First-principles data

## W in place of Ti at the interface of TiN(001) on In0.5Ga0.5As(001), 1.44×10¹⁴ per cm²
r²SCAN results
remark: the Fermi level reaches a band edge; an idealized interface; this method failed its lab check on Si and Ge
electron SBH: -0.37 eV
p-type Schottky barrier height: 0.66 eV

## bilayer with WSTe on top of HfNBr
r2SCAN+rVV10 results
interlayer adhesion energy: 15.89 meV/Å^2
interlayer spacing: 3.699 Å
interfacial dipole step ΔV: 0.072 eV

## R-3c CaCO3(10-14) on I-42d AgAlS2(110)
r2SCAN+rVV10 results
work of separation per unit area: 1.02 J m-2
shortest interatomic distance across the interface: 1.81 Å
interface dipole barrier: -1.38 eV

## Pd3P on GaN (0001)
r²SCAN results
interfacial energy σ: 1.29 J m-2

## TiN on InAlAs2 (001)
r2SCAN with HSE06 band edges results
remark: this method failed a lab check: a barrier's change between two contacts on one III–V crystal; this method failed a lab check: a barrier's change between two nitrides or other such compounds on Si or Ge
electron injection barrier: 0.79 eV
hole injection barrier: 0.58 eV

## P-4m2 Ga2AsP(100) [zincblende (110)] on Pm-3m Ca3PN(110)
r2SCAN+rVV10 with HSE06 band edges results
valence band offset (Ga2AsP relative to Ca3PN): -1.04 eV
conduction band offset (Ga2AsP relative to Ca3PN): -0.90 eV

## P-6m2 GaSe(0001) on P63/mmc WSe2(0001)
HSE results
remark: this method missed its lab check
valence band offset (GaSe relative to WSe2): -0.40 eV
conduction band offset (GaSe relative to WSe2): -0.01 eV

## P-4m2 InGaP2(100) [zincblende (110)] on I41/a SrAu2O4(110)
r2SCAN+rVV10 with HSE06 band edges results
valence band offset (InGaP2 relative to SrAu2O4): 1.53 eV
conduction band offset (InGaP2 relative to SrAu2O4): 0.18 eV